First-principles data

With r²SCAN, we obtain for Ac₂O₂BrCl [P4mm, tetragonal] an ε∞ (isotropic average) of 3.904, a zero-frequency electronic refractive index (directional average) of 1.976 and a linear birefringence (e-ray index minus o-ray index) of -0.038.
With r²SCAN, we obtain for Zn₂Cd₃S₄Te [C2, monoclinic] a lattice parameter a of 5.814 angstrom, a cell parameter along the b axis of 29.19 angstrom and a c-axis length of 4.090 angstrom.
With MACE-MPA-0 (machine-learned potential), we obtain for Au₄RbCs₃O₄ [Imm2, orthorhombic] a K0 of 23 GPa.
With LDA, we obtain for MoHf₂O₆ [C2/m, monoclinic] a magnetization M of 0.21 μB per atom.
With HSE, we obtain for a (101̄0) slab of SnCdYb [P6̄2m, hexagonal] (19.4-Å-thick slab) (remark: doubtful) a DOS within ~0.2 eV of EF of 0.239 states/eV per atom.
With GGA-PBEsol, we obtain for a neutral silicon monovacancy (site 6 of 13) in Sn₃Si₁₃ [Cm, monoclinic] (48-site supercell) a theoretical energy separation between the highest filled and lowest empty states of 0.000 eV.
Calculations on RuY₃O₆ [R3̄, rhombohedral] with HSE (remark: doubtful) yield a theoretical largest spacing between adjacent energy levels near the Fermi level of 2.141 eV.
Calculations on gallium at the indium position (site 1 of 6) in In₃N₂As [P3m1, trigonal] (1 out of 18) with MACE-MPA-0 (machine-learned potential) yield a substitution energy of -0.85 eV.
With HSE, we obtain for a neutral cadmium monovacancy (site 6 of 6) in cadmium sulfide (CdS) [P1, triclinic] (36-site supercell) a theoretical largest spacing between adjacent energy levels near the Fermi level of 1.800 eV and a theoretical energy separation between the highest filled and lowest empty states of 0.000 eV. Experimentally, undoped CdS (hexagonal, P63mc) has a band gap of 2.42 eV.
With HSE, we obtain for neutral antisite sodium on the strontium sublattice in PbSrNa₂Cl₆ [R3, rhombohedral] (40-site supercell) a theoretical largest spacing between adjacent energy levels near the Fermi level of 4.993 eV, a theoretical energy separation between the highest filled and lowest empty states of 0.000 eV, a net spin magnetization integrated over the cell of 1 μ_B and a max. atomic spin moment ms of 0.079 μ_B.
With WC, we obtain for a (110) film of BaInTaO5 (about 11 Å thick (on the ordered crystal's own axes)) an ionization potential of 5.16 eV.
Calculations on the (10-10) surface of V2W7 [P-3m1] (15.2 Å film) with HSEsol (remark: doubtful: it includes the strain energy of another functional's geometry) yield a surface energy per unit area of 4.04 J/m2.
Calculations on a (001) slab of IrK₂Cl₂Br₄ [C2/m, monoclinic] (17.5-Å-thick slab) with r²SCAN yield an electron work function of 5.98 eV.
With HSE, we obtain for a (100) slab of Al₅Zn₂Ba [Immm, orthorhombic] (6.3-Å-thick slab) an electron work function of 3.77 eV.
With vdW-DF-C09, we obtain for a neutral gold monovacancy (next to 1 Au, 1 In and 6 Sn) in Sn₃InCuAu [P3m1, trigonal] (36-site supercell) a DOS within ~0.4 eV of EF of 0.412 states/eV per atom.
With PBEsol0, we obtain for ZnCdGeO₄ [Cm, monoclinic] a theoretical largest spacing between adjacent energy levels near the Fermi level of 2.943 eV and a theoretical energy separation between the highest filled and lowest empty states of 2.943 eV.